Calculated properties

RPBE-D3//r2SCAN+rVV10 gives HfBr4 adsorbed on amorphous SiO2 with 4.1 F per nm² (coverage 0.69 per nm², intact) (remark: not checked against measurements; one small patch, and a learned potential made the glass; the surface is metastable, as it has a lower form) an adsorbate binding energy E$_b$ (more negative = stronger binding) of -0.47 eV.